First-principles data

We ran GGA-PBEsol on Ni2YB2C (100) (I4/mmm, tetragonal) (film 5.3 angstroms in thickness) and found that its surface energy is 2.44 J/m².

When CoV7 (I4/mmm, tetragonal) is calculated with HSE, the calculated band gap is 0.00 eV.

We ran GGA-PBEsol on ZnAgNiLa2 (010) (P2_1/m, monoclinic) (film 9.0 angstroms in thickness) and found that its surface energy is 1.07 J/m².

When Pd2Mg (001) (Pnma, orthorhombic) (film 12.2 angstroms in thickness) is calculated with r2SCAN+SOC (remark: doubtful), the density of states within about 0.2 eV of the Fermi level is 0.447 states/eV per atom.

When Mo2SSeTe2 (Cm, monoclinic) is calculated with r2SCAN+D3(BJ), the hole mass (harmonic mean over directions) is 1.212 m_e.

We ran LDA on Al2Cu4Ni (010) (Cm, monoclinic) (film 7.1 angstroms in thickness) and found that its calculated band gap is 0.00 eV.

When Ga8ZnNi6 (0001) (R-3, rhombohedral) (film 9.7 angstroms in thickness) is calculated with r²SCAN, the density of states within about 0.2 eV of the Fermi level is 0.299 states/eV per atom.

When BiAgSr2 (110) (Fm-3m, cubic) (film 11.2 angstroms in thickness) is calculated with r²SCAN, the electron affinity is 2.79 eV.

We ran rVV10 on a freestanding sheet of Pt2HfS3Se3 (Cm, monoclinic) (thickness 1 layer) and found that its formation energy is -0.60 eV per atom.

When Nb2Ta2HfC5 (C2/m, monoclinic) is calculated with r²SCAN, the density of states within about 0.4 eV of the Fermi level is 0.302 states/eV per atom.

We ran PBEsol+DMFT on a Co substitutional on Mn (Co_{Mn}) in NiMnSrAs2 (I-4m2, tetragonal) (substituted fraction x = 1/5) and found that its largest lasting moment of a d shell in the paramagnet is 3.161 μB and its largest instantaneous moment of a d shell is 3.416 μB.

We ran HSE on a Cl substitutional on O (Cl_{O}) (site 3 of 3) in Ba6O5F (C2/m, monoclinic) (substituted fraction x = 1/15) and found that its density of states within about 0.4 eV of the Fermi level is 0.202 states/eV per atom.

We ran r²SCAN on a neutral vacancy on the Zr sublattice (V_{Zr}) in Ga5RhZr3 (P31m, trigonal) (27 atoms per supercell) and found that its density of states within about 0.4 eV of the Fermi level is 0.326 states/eV per atom.

We ran GGA-PBEsol on PbSr3Te4 (110) (P4/mmm, tetragonal) (film 9.8 angstroms in thickness) and found that its surface energy is 0.32 J/m².

We ran r²SCAN on As substituting for Si in YSiO (R-3m) (1 in 14) and found that its calculated widest gap near the Fermi level is 0.817 eV and its calculated gap between filled and empty levels is 0.000 eV.

When Zn6Mg2Se3STe4 (Fmm2, orthorhombic) is calculated with GGA-PBEsol, the formation energy is -0.64 eV per atom.

We ran HSE on a B substitutional on C (B_{C}) in Au2V4CN (P-3m1, trigonal) (substituted fraction x = 1/4) and found that its substitution energy is 0.84 eV.

We ran HSE on the (100) surface of CoPSe (Pca21) (11.0 Å film) and found that its calculated smallest direct gap is 1.089 eV.

When a neutral vacancy on the O sublattice (V_{O}) (site 2 of 3) in Ti3NbO8 (Immm, orthorhombic) (36 atoms per supercell) is calculated with r²SCAN, the mean outward shift of the defect site's first shell of neighbours is 0.335 Å and the largest shift of a host atom is 0.394 Å.

We ran r2SCAN+SOC on In2Pd4La (101) (I4/mmm, tetragonal) (film 4.4 angstroms in thickness) and found that its surface energy is 1.10 J/m².

We ran PBEsol+U on NbVO4 (I4_1/a, tetragonal) and found that its magnetic moment is 0.33 μB per atom.

When ScSe5 (Cmcm, orthorhombic) is calculated with HSE06+D3(BJ), the calculated band gap is 0.00 eV.

We ran MACE-MPA-0 (machine-learned potential) on WCaSrO5 (P1, triclinic) and found that its volume is 16.6 Å³ per atom.

When a neutral vacancy on the Mo sublattice (V_{Mo}) in Al3Zn9Mo2 (P-3m1, trigonal) (42-atom host supercell, chemical potentials taken from the elemental phases) is calculated with GGA-PBEsol, the formation energy is 2.86 eV.

We ran GGA-PBEsol on Al3Co2Mn (110) (P4/mmm, tetragonal) (film 8.0 angstroms in thickness) and found that its work function is 4.84 eV.

When the (110) surface of Ti3IrRh2 (P4/mmm) (8.2 Å film) is calculated with HSE, the work function is 4.38 eV.

We ran WC on neutral interstitial Au (Au_{i}) in In3AuBa (I4mm, tetragonal) (25-atom host supercell, chemical potentials taken from the elemental phases) (remark: doubtful: it includes the strain energy of another functional's geometry) and found that its formation energy is 0.60 eV.

When neutral Al on the Ta site (Al_{Ta}) in AlCoTaLi (F-43m, cubic) (32-atom host supercell, chemical potentials taken from the elemental phases) is calculated with LDA (remark: doubtful: it includes the strain energy of another functional's geometry), the formation energy is 0.65 eV.

When an Y substitutional on Sc (Y_{Sc}) (next to 4 Ga, 3 Pd and 1 Rh) in Ga2PdRhSc4 (R-3m, rhombohedral) (substituted fraction x = 1/16) is calculated with r²SCAN, the density of states within about 0.4 eV of the Fermi level is 0.575 states/eV per atom.

We ran HSE on a neutral Pt-on-Zr antisite in ZrPtGa2 (Pnma) (32-atom cell, from the pure elements) (remark: doubtful: it includes the strain energy of another functional's geometry) and found that its formation energy is 2.36 eV.

We ran WC on SrPb3O4 (Pm-3m) and found that its elastic Debye temperature is 286.5 K.

We ran r²SCAN on neutral interstitial Ir (Ir_{i}) in Ir5Sc2P2 (P4/mmm, tetragonal) (36 atoms per supercell) and found that its largest shift of a host atom is 0.434 Å.